Simulation summary

DFT-r2SCAN predicts that O vacancy with added F near the amorphous ZrO2/amorphous Al2O3 interface (at a depth of 1.8 Å in amorphous ZrO2 from interface 1) (remark: one site in one model; a lower structure may be missing; not checked against measurements) has an energy change on passivation, atoms exchanged with F2 molecules, Fermi level at midgap of amorphous ZrO2 (negative if exothermic) of -4.05 eV and a passivation reaction energy at the midgap Fermi level of amorphous ZrO2, HF consumed and 1/2 H2 formed (negative if exothermic) of -1.23 eV.
HISS gives a near-interface V_O–F complex for SiO2 on polar-face 4H-SiC (0.7 Å into a-SiO2 from interface 2, SiO2/4H-SiC(000-1) (C face)) (remark: one site in one model; its depth differs with its charge; not checked against measurements) an energy change on passivation with the atomic chemical potential set by F2 molecules and the Fermi level at the center of the 4H-SiC bandgap (negative if energy is released) of -4.22 eV and a passivation reaction energy (negative if exothermic) from HF, releasing 1/2 H2, Fermi level at mid-gap of 4H-SiC of -1.18 eV.
HISS gives a Si DB (N_3 back-bonds) with added F near the Si3N4/GaN(1-100) interface (at a depth of 4.5 Å in amorphous Si3N4 from interface 1) (remark: one site in one model; the site was built around H, so may be tight; a lower structure may be missing; not checked against measurements) a passivation reaction energy Er (products minus reactants) using F2 molecules as the reference, with the Fermi level halfway between the GaN band edges of -4.05 eV and a passivation ΔE (exothermic negative) for reaction with HF giving off 1/2 H2, Fermi level at gap center of GaN of -1.01 eV.
DFT-HSE06 gives a Si dangling bond (backed by two Si and one O) with added F near the interface of Al-doped HfO2/SiO2 on Si(001) (0.5 Å inside the Si from interface 4, where its bottom (001) surface meets SiO2) (remark: one site in one model; the site was built around H, so may be tight; a lower structure may be missing; not checked against measurements) a defect passivation energy with chemical potentials set by F2 molecules (Fermi energy at Si midgap, negative if exothermic) of -5.45 eV and a defect passivation energy with HF as the reactant and 1/2 H2 as the byproduct (Fermi energy at the center of the silicon bandgap, negative if exothermic) of -2.54 eV.
DFT-HSE06 gives an O vacancy plus F close to the interface between Al2O3 and the (0001) face of GaN (interface 1 between GaN (Ga face, (0001)) and amorphous Al2O3, 2.7 Å into the Al2O3) (remark: one site in one model; includes a wider rearrangement of the stack; a lower structure may be missing; not checked against measurements) a passivation reaction energy Er (products minus reactants) using F2 molecules as the reference, with the Fermi level halfway between the GaN band edges of -3.17 eV and a passivation ΔE (exothermic negative) for reaction with HF giving off 1/2 H2, Fermi level at gap center of GaN of -0.27 eV.
DFT-r2SCAN predicts that an O vacancy with added 2 F near the interface of SiO2 on Si(001) (model 3) (z = 0.3 Å into Si, with z = 0 at interface 1) (remark: one site in one model; includes a wider rearrangement of the stack; not checked against measurements) has a defect passivation energy with chemical potentials set by F2 molecules (Fermi energy at Si midgap, negative if exothermic) of -8.37 eV and a passivation reaction energy (negative if exothermic) from 2 HF, releasing H2 (Fermi level at mid-gap of Si) of -2.73 eV.
HISS predicts that a near-interface O vacancy complexed with 2 F atoms at a-Al2O3/monolayer MoS2 (at a depth of 1.5 Å in amorphous Al2O3 from interface 1) (remark: one site in one model; includes a wider rearrangement of the stack; a lower structure may be missing; not checked against measurements) has a ΔE_pass vs. F2 molecules, Fermi level at the monolayer MoS2 midgap (exothermic < 0) of -7.20 eV and a passivation reaction energy (negative if exothermic) from 2 HF, releasing H2 (Fermi level at mid-gap of monolayer MoS2) of -1.12 eV.
HISS predicts that the Ge dangling bond backed by Si_2Ge, with added F, in the interface region of SiO2 on a strain-relaxed Si0.5Ge0.5(001) substrate (within Si0.5Ge0.5, 1.4 Å from interface no. 1) (remark: one site in one model; the site was built around H, so may be tight; a lower structure may be missing; not checked against measurements) has a passivation reaction energy Er (products minus reactants) using F2 molecules as the reference, with the Fermi level halfway between the Si0.5Ge0.5 band edges of -3.97 eV and a passivation ΔE (exothermic negative) for reaction with HF giving off 1/2 H2, Fermi level at gap center of Si0.5Ge0.5 of -0.93 eV.
DFT-r2SCAN predicts that an N vacancy plus F close to the interface between Al2O3 and the (0001) face of Al0.25Ga0.75N (1.5 Å deep in Al0.25Ga0.75N, interface 1, Ga-face (0001) Al0.25Ga0.75N/Al2O3) (remark: one site in one model; the defect moves or rebonds away from this site; not checked against measurements) has a passivation reaction energy Er (products minus reactants) using F2 molecules as the reference, with the Fermi level halfway between the Al0.25Ga0.75N band edges of -3.48 eV and a passivation ΔE (exothermic negative) for reaction with HF giving off 1/2 H2, Fermi level at gap center of Al0.25Ga0.75N of -0.66 eV.